the reaction GaF₃(CO)(g) + e⁻ → GaF₂(CO)⁺(g) + F⁻(g) + e⁻ was studied in B2GP-PLYP-D3(BJ)//ωB97X-D3(BJ) (remark: not checked against measurements), where its thermochemical reaction threshold ΔE(0 K) equals 10.17 eV. gaseous CrO2Br2 (name: dibromodioxochromium) was studied in ωB97M-V//ωB97X-D3(BJ) (remark: not checked against measurements; unsure, as CCSD(T) disagrees; the double hybrid and the other functionals disagree), where its IP_ad (cation rearranges during geometry optimization) equals 10.64 eV, its electron affinity at the fixed neutral geometry equals 3.79 eV, its adiabatic electron affinity E_ea equals 4.25 eV and its vertical photodetachment energy of the anion equals 4.63 eV. A Ba substitutional on Mg in MgO [Fm-3m, No. 225] (at the chemical-potential limit giving the lowest formation energy, Δμ(Ba) = -4.4 eV, Δμ(Mg) = -4.85 eV (elemental references)) was studied in r2SCAN with HSE06 band edges (remark: not converged with the cell's size; not checked against measurements), where its charge-state 0 formation energy (E_F at the VB maximum) equals 5.52 eV and its ΔH_f (E_F = E_VBM + E_g/2) equals 5.52 eV. Within harmonic transition-state theory on rev-vdW-DF2, the reaction CHCHCHCHC* + O* → CCHCHCHC* + OH* on the Ru(10-11) surface (remark: this method missed its lab check on barriers) is found to have a log10 of the forward rate constant in s⁻¹ at 200 °C, per site at unit coverages of 0.1, a log10 of the forward rate constant in s⁻¹ at 300 °C, per site at unit coverages of 2.4, a log10 of the forward rate constant in s⁻¹ at 400 °C, per site at unit coverages of 4.0 and a log10 of the backward rate constant in site⁻¹ s⁻¹ at 300 °C and unit coverages of 4.6.